Calculated properties

According to vdW-DF2, AlMe2(OiPr) adsorbed on bare CoSi2(111), ending in a Si-Co-Si trilayer (molecularly adsorbed at 0.91 per nm²) (remark: at best metastable, as a reacted form is lower in r2SCAN+rVV10) has a shortest bond from adsorbate O to surface Si of 1.78 Å.
According to rev-vdW-DF2, SiHOC(CH$_{3}$)(CHC(CH$_{3}$)(O))* on mixed Co/Si-terminated CoSi(100) has a shortest bond from adsorbate O to surface Si of 1.81 Å, a shortest bond from adsorbate C to surface Co of 2.08 Å, a shortest bond from adsorbate Si to surface Co of 2.25 Å, a shortest bond from adsorbate Si to surface Si of 2.42 Å, a shortest bond from adsorbate H to surface Co of 1.74 Å and a longest C-C bond length within the adsorbate of 1.51 Å.
At the rev-vdW-DF2 level, H$_{2}$O(ads) on PtSi(011) (b < a < c setting) with outermost Si layer shows a shortest bond from adsorbate O to surface Si of 1.97 Å and a O-H bond length within the adsorbate of 0.99 Å.
At the rev-vdW-DF2 level, CH3O adsorbed on Si-terminated MnP-type RhSi(011) (axes b < a < c) shows a shortest bond from adsorbate O to surface Si of 1.66 Å, a C-H bond length within the adsorbate of 1.10 Å and a C-O bond length within the adsorbate of 1.43 Å.
At the rev-vdW-DF2 level, adsorbed SiClOC(CH$_{3}$)(CHC(CH$_{3}$)(O)) on NiSi$_{2}$(111) with Si termination shows a shortest bond from adsorbate O to surface Si of 1.70 Å, a shortest bond from adsorbate C to surface Si of 2.02 Å, a shortest bond from adsorbate Si to surface Ni of 2.29 Å, a shortest bond from adsorbate Si to surface Si of 2.32 Å, a longest C-C bond length within the adsorbate of 1.53 Å and a longest C-O bond length within the adsorbate of 1.45 Å.
According to vdW-DF2, MoO$_{2}$Cl$_{2}$ on clean NiSi(010) (Pnma setting, b the shortest axis) (molecularly adsorbed at 0.89 per nm²) (remark: may include a relaxation of the slab itself; the thin slab distorts; the surface is metastable, as it has a lower form) has a shortest bond from adsorbate O to surface Si of 1.67 Å.
At the rev-vdW-DF2 level, CO$_{2}$(ads) on hex. MoSi$_{2}$(10$\bar{1}$1) (Si-term.) shows a shortest bond from adsorbate O to surface Si of 1.77 Å, a shortest bond from adsorbate C to surface Mo of 2.16 Å, a shortest bond from adsorbate C to surface Si of 2.39 Å and a longest O-C bond length within the adsorbate of 1.32 Å.
According to r²SCAN+rVV10, atomic O adsorbed on α-cristobalite SiO2(101) with 2.4 OSiMe3 and 2.4 OH per nm² (coverage 0.61 per nm²) (remark: distant slab atoms move, so it may depend on the cell's size; one of several forms of this termination; at best metastable, as a reacted form is lower in r2SCAN+rVV10; a bond of the surface opens) has a shortest bond from adsorbate O to surface Si of 1.68 Å, a shortest bond from adsorbate O to surface O of 1.49 Å and a shortest hydrogen bond (O-H···O, from the surface's H to the acceptor) of 2.25 Å.